Calculations on W diffusion along the coincidence interface of Ru(0001) with Si-terminated 3C-SiC(111) (4:3 coincidence cell, rotation angle 30°, SiC strained by 1.4% and 1.4%) with DFT (PBEsol) (remark: the same calculation in r2SCAN missed its lab check; an idealized interface) yield a migration barrier of the pair of substitutional W and a vacancy on Ru sites (along [2-1-10]) of 2.41 eV and a migration barrier of the pair of substitutional W and a vacancy on Ru sites (along [01-10]) of 2.41 eV.